DFT results

| compound | space group | case | theory | result | measured |
|---|---|---|---|---|---|
| rhombohedral TlBiTe2 | R-3m, rhombohedral | - | PET-OMat-S (machine-learned potential) | E_f -0.3 eV atom⁻¹ | - |
| ScInAl2O6 | R3 | -4.5% uniaxial strain along [0001], other dimensions held | GGA-PBE | electron band mass 0.41 m_e | - |
| rutile GeO2 | P42/mnm | -1.5% uniaxial strain along [001] | GGA-PBEsol | cell length a 4.450 Å; lattice parameter c 2.844 Å; mass per unit volume 6.170 g/cm³; avg. NN distance r_NN 1.873 Å; minimum distance from O to its nearest neighbors 1.873 Å; maximum first-shell O–neighbour separation r_max 1.928 Å | unstrained GeO2 (argutite (tetragonal), P42/mnm): a = 4.395, c = 2.852 Å; unstrained GeO2 (rutile, P42/mnm): density = 6.286 g/cm³ (293 K, X-ray) |
| RuRhAl2 | Pm | - | r²SCAN | average volume per atom 13 Å³/atom | - |
| HP3-SiS2 | - | biaxial ε_∥ = +1.5%, (001) plane | GGA-PBEsol | frequency of the lowest Γ-point optical mode (negative values denote imaginary frequencies) 112.9 1/cm | - |
| rhombohedral FePt | R-3m, rhombohedral | - | revTPSS | magnetization M 1.6 μ_B/atom | FePt (L1_0, P4/mmm): saturation moment per atom = 1.7 μB (approximate value, magnetometry) |
| tetragonal HfO2 | P42/nmc, tetragonal | - | AM05 | calculated E_g 4.6 eV | HfO2 (phase not stated): band gap = 6.0 eV (gate oxide) |
| hexagonal Ti3Co3Ge2Si | P-62m, hexagonal | +1% (0001) biaxial strain, out-of-plane dimension fixed | DFT-LDA | spin polarisation in the vicinity of the Fermi level 8.49 %; max. atomic spin moment m_s 0.254 μ_B | - |
| trigonal AlBCTe | P3m1, trigonal | - | rVV10 | calculated E_g 0.0 eV | - |
| Mn3FeNi4 | P4/mmm | -2% biaxial strain in the (001) plane | GGA-PBEsol | average volume per atom 11 Å³/atom | - |
| orthorhombic Ni3AgCu2Ge2 | Pmm2, orthorhombic | - | GGA-PBE | density of states N(E) averaged over approximately E_F ± 0.2 eV 0.661 states/eV per atom | - |
| monoclinic ordered Hf0.25Zr0.75O2 | Pm, monoclinic | biaxial ε_∥ = -1.2%, (001) plane | DFT-LDA | harmonic mean of the directional hole effective masses 2.027 m_e | - |
| α-CdIn2Se4 | - | biaxial ε_∥ = -0.5%, (001) plane | MACE-MPA-0 (machine-learned potential) | strain energy per atom 0.191 meV per atom; average of the two in-plane principal stresses (tension taken as positive) -0.200 GPa | - |
| trigonal Hg3Bi2 | P-3m1, trigonal | - | GGA-PBE | average volume per atom 34 Å³/atom | - |
| Zr2TiPtSi4 | Pm | +2% biaxial strain in the (100) plane, other dimensions held | SCAN | density of states N(E) averaged over approximately E_F ± 0.2 eV 0.418 states/eV per atom | - |
| PtGe3Se3Te | P4/mmm | +2% uniaxial strain along [110] | PET-OMAD-S (machine-learned potential) | strain energy per atom 1.193 meV per atom; uniaxial normal stress (compression negative) 0.924 GPa | - |
| Sc3B5N8 | Pmm2 | on the lattice of Al3B5N8 | DFT-LDA | density of states N(E) averaged over approximately E_F ± 0.4 eV 0.115 states/eV per atom | - |
| orthorhombic Fe2CoPd3Ni2 | Pmmm, orthorhombic | - | optB88-vdW | magnetization M 1.2 μ_B/atom | - |
| Th3Si2 | P4/mbm | - | GGA-PBEsol | calculated E_g 0.0 eV | - |
| monoclinic Ga5AlSb6 | Cm, monoclinic | - | PET-OMat-S+D3(BJ) (machine-learned potential) | bulk modulus B_0 49 GPa | - |
| monoclinic Li2TaNbO6 | C2, monoclinic | biaxial ε_∥ = -2.25%, (001) plane | DFT-LDA | strain energy per atom 10.99 meV per atom; average of the two in-plane principal stresses (tension taken as positive) -7.202 GPa | - |
| SnBi2Te4 | - | sheet | HSE | calculated E_g 1.1 eV | - |
| wurtzite-derived ZnSiN2 | - | - | PET-OMAD-S (machine-learned potential) | E_f -0.9 eV atom⁻¹ | - |
| TaNbO5 | Pmm2 | +1% biaxial strain in the (001) plane | GGA-PBE | calculated E_g 1.6 eV | - |